DFT results

1. Ag2Au8NbTa in P4/mmm, 1/1 superlattice: PET-MAD-S 1.6 (machine-learned potential) shear modulus (Hill average) 34.60 GPa, Young's modulus (Hill average) 95.16 GPa, elastic constant C11 184.8 GPa, elastic constant C12 103.4 GPa, elastic constant C13 103.0 GPa, elastic constant C33 157.6 GPa
2. Sn4AgCuZrHf in Pm, 2/2 superlattice: PET-OMat-S (machine-learned potential) shear modulus (Hill average) 39.61 GPa, Young's modulus (Hill average) 103.3 GPa, Poisson's ratio (Hill average) 0.304, longitudinal speed of sound in a polycrystal 3.946 km/s, transverse speed of sound in a polycrystal 2.093 km/s, elastic Debye temperature 252.3 K
3. Sc3LaP4 in Cmmm: MACE-MPA-0 (machine-learned potential) shear modulus (Hill average) 58.86 GPa, Young's modulus (Hill average) 144.7 GPa, highest zone-centre vibration of the computed cell 333.8 cm⁻¹, Poisson's ratio (Hill average) 0.229, longitudinal speed of sound in a polycrystal 6.508 km/s, transverse speed of sound in a polycrystal 3.860 km/s
4. Ni2W in Cmcm: SevenNet-0 (machine-learned potential) shear modulus (Hill average) 66.13 GPa, Young's modulus (Hill average) 183.9 GPa, highest zone-centre vibration of the computed cell 259.1 cm⁻¹, Poisson's ratio (Hill average) 0.391, longitudinal speed of sound in a polycrystal 5.267 km/s, transverse speed of sound in a polycrystal 2.231 km/s
5. VGd2AsO8 in I-4m2, 1/1 superlattice: GGA-PBEsol shear modulus (Hill average) 48.92 GPa, Young's modulus (Hill average) 130.6 GPa, highest zone-centre vibration of the computed cell 885.6 cm⁻¹, largest spin moment on one atom 6.881 μB, Poisson's ratio (Hill average) 0.334, longitudinal speed of sound in a polycrystal 5.811 km/s
6. In2Al2CoFe3 in P4mm, 2/2 superlattice: SevenNet-l3i5 (machine-learned potential) shear modulus (Hill average) 65.70 GPa, Young's modulus (Hill average) 172.7 GPa, highest zone-centre vibration of the computed cell 343.2 cm⁻¹, Poisson's ratio (Hill average) 0.315, longitudinal speed of sound in a polycrystal 5.582 km/s, transverse speed of sound in a polycrystal 2.904 km/s
7. Pd2LaSbAs in P4/nmm: PET-OMat-S (machine-learned potential) shear modulus (Hill average) 19.90 GPa, Young's modulus (Hill average) 55.93 GPa, elastic constant C11 130.1 GPa, elastic constant C12 77.72 GPa, elastic constant C13 82.56 GPa, elastic constant C33 143.3 GPa
8. CaMgSbH in P-6m2: PET-MAD-S 1.6 (machine-learned potential) shear modulus (Hill average) 18.28 GPa, Young's modulus (Hill average) 48.47 GPa, highest zone-centre vibration of the computed cell 648.4 cm⁻¹, Poisson's ratio (Hill average) 0.326, longitudinal speed of sound in a polycrystal 4.338 km/s, transverse speed of sound in a polycrystal 2.205 km/s
9. BiInSe2 in R-3m: GGA-PBEsol shear modulus (Hill average) 22.70 GPa, Young's modulus (Hill average) 57.96 GPa, elastic constant C11 78.31 GPa, elastic constant C12 24.65 GPa, elastic constant C13 34.32 GPa, elastic constant C33 51.03 GPa
10. IrRuO4 in P21, 2 + 2 superlattice: SevenNet-l3i5 (machine-learned potential) shear modulus (Hill average) 103.5 GPa, Young's modulus (Hill average) 276.1 GPa, Poisson's ratio (Hill average) 0.334, longitudinal speed of sound in a polycrystal 6.434 km/s, transverse speed of sound in a polycrystal 3.212 km/s, elastic Debye temperature 500.4 K
11. VTaSi4 in P4/nmm, 2/2 superlattice: MACE-MPA-0 (machine-learned potential) shear modulus (Hill average) 112.5 GPa, Young's modulus (Hill average) 284.4 GPa, Poisson's ratio (Hill average) 0.264
12. Cu2PtAg in P2/c, 2/2 superlattice: EAM (force field) shear modulus (Hill average) 39.74 GPa, Young's modulus (Hill average) 108.1 GPa, Poisson's ratio (Hill average) 0.360, longitudinal speed of sound in a polycrystal 3.736 km/s, transverse speed of sound in a polycrystal 1.745 km/s, elastic Debye temperature 244.6 K